Computed values

[PBEsol] Ga2SSe2 (space group Immm): mean atomic volume = 20.4 Å3/atom
[HSE06+D3] C18H10Cl2As2 (space group P21/c): mass density = 1.814 g/cc, average nearest-neighbour interatomic distance = 1.274 angstrom, a = 14.46 angstrom, unit-cell parameter b = 7.529 angstrom, c = 7.532 angstrom, β (conventional cell) = 93.69 deg
[PBEsol] Bi₂RuNiO₆ (space group P4/mmm) (remark: doubtful): E_form = -0.88 eV per atom
[SG4] HgScAu (space group P6̄2m): mean density of states in a window of roughly ±0.4 eV centred on E_F = 0.664 states/eV per atom
[LDA] CoPt₄ (space group I4/mmm): net magnetic moment μ = 0.52 μB/atom
[PBEsol] K₅CuAs₂ (space group R3̄m): frequency of the lowest Γ-point optical mode (negative values denote imaginary frequencies) = 49.96 cm^-1
[rigid-ion Morse (force field)] ZnSc₂SnO₆ (space group R3): mean atomic volume = 11.5 Å3/atom
[HSE06] CsScS₂ (space group P6₃/mmc), P = 1 GPa: calculated E_g = 2.65 eV
[PET-MAD-S 1.6 (machine-learned potential)] ordered Ba₀.₅Sr₀.₅O (space group P6̄m2), +1% uniaxial deformation along [112̄0]: mean atomic volume = 18.8 Å3/atom
[PBEsol] CsCl-type FeSi (remark: doubtful: the k-mesh, or the interpolation on it, may be too coarse): mean density of states in a window of roughly ±0.2 eV centred on E_F = 0.353 states/eV per atom, mean Fermi speed = 1.659 10⁵ m/s
[GAM] AgNiI₄ (space group C2), under +3% shear between [010] and [100]: largest single-site spin moment (m_max) = 1.157 μ_B
[r²SCAN] MnFe₂Ga₃ (space group Cmmm): net magnetic moment μ = 1.30 μB/atom